Simulation summary

compound & symmetry & case & method & remark & isotropic ²⁹Si hyperfine coupling a [MHz] & axial ²⁹Si hyperfine coupling b (A∥ = a + 2b) [MHz] \\
\hline
elemental silicon-I & - & Re$_{i}$ defect, charge -1, spin 1, about Td symmetry, nucleus: Si with 4 Si at 2.35 to 2.36 Å, 5.94 Å from the atom with the most spin, mean of 12 alike & DD-PBE0 on HSE06 geometries & sensitive to the k-mesh; the isotropic part lacks core polarization & -7.71 & -0.38 \\
4H-carborundum & P6$_{3}$mc, no. 186 & H$_{i}$-V$_{C}$ associate, 4H polytype, charge 0, spin 1/2, on the quasi-cubic site of C, about Cs symmetry, nucleus: Si with 4 C at 1.88 to 1.91 Å, 6.25 Å from the atom with the most spin & DD-PBE0 on HSE06 geometries & the isotropic part lacks core polarization & -16.8 & -1.95 \\
α-quartz silicon(IV) oxide & - & H$_{i}$-Ga$_{Si}$ associate, charge +1, spin 1/2, about C1 symmetry, nucleus: Si with 4 O at 1.60 to 1.64 Å, 3.86 Å from the atom with the most spin & HSE & HSE06, which gave the structure, may spread the hole too far; the isotropic part lacks core polarization & 4.29 & -0.48 \\
disilicon dinitride oxide (Si$_{2}$N$_{2}$O) & Cmc2$_{1}$, no. 36 & V$_{Si}$-V$_{N}$ associate, charge 0, spin 1/2, about C1 symmetry, nucleus: Si with 2 O at 1.64 to 1.66 Å and 2 N at 1.76 to 1.80 Å, part of the defect, 3.3 Å from the atom with the most spin & PBEsol on HSE06 geometries & the isotropic part lacks core polarization & 0.39 & -0.31 \\